Calculated properties

- Sb3Sc2Si5 (space group Cmcm): r2SCAN+rVV10 ΔH_f -0.4 eV/atom
- Ca2O3Sr (space group P-3m1): HSE06 calculated minimum direct band gap 5.31 eV
- Fe6UO12 (space group R-3): r2SCAN ΔH_f -1.9 eV/atom
- B24C3O2 (space group Cm): r2SCAN+rVV10 decomposition energy ΔE_d (compound minus competing phases) 7 meV/atom, cohesive energy per atom 6.64 eV/atom
- CsCu4F12Rb (space group Pmn2_1): r2SCAN+rVV10 ΔH_f -2.2 eV/atom
- Ge5Sc2 (space group C2/m): r2SCAN calculated electronic band gap 0.0 eV
- BiMnO3 (space group C2/c), transition: Curie: HSE06 fit to orders mean-field T_C from exchange constants fitted to HSE06 energies of magnetic configurations 303 K, Curie-Weiss temperature from HSE06 energy mapping 276 K, magnon bandwidth from HSE06 energy mapping 91 meV, magnon stiffness by total-energy mapping with HSE06 74 meV Å² [lab value: BiMnO3 (phase not stated): Curie-Weiss temperature 126 K]
- OSc4 (221) (space group Cmce): r2SCAN surface formation energy 1.2 J m-2
- Ho2SrTe4 (space group P2/m): HSE06 (remark: 4f levels left out) calculated electronic band gap 1.3 eV
- C3Ga3Mn4Mo2 (space group Cmcm), NSP calculation: r2SCAN ΔH_f 0.0 eV/atom
- Pt3Sc2Si2 (space group Pbam): r2SCAN ΔH_f -1.3 eV/atom
- RhScSi (space group Pnma): r2SCAN volume 16 Å³/atom
- CrTiO4 (space group Cmmm): r2SCANh ΔH_f -2.7 eV/atom
- Cr6SbSe5 (space group P-62m): r2SCAN+rVV10 volume 19 Å³/atom
- BaFeKMnO9PV (space group C2/m): r2SCAN+U largest atomic magnetic moment 4.00 μB, volume magnetization μ_0M 0.00 T, lowest energy among non-FM spin configurations, referenced to FM -61.4 meV per magnetic atom
- Fe5Ge3Nb4 (space group C2/m): r2SCAN rigidity modulus 98 GPa, tensile modulus 248 GPa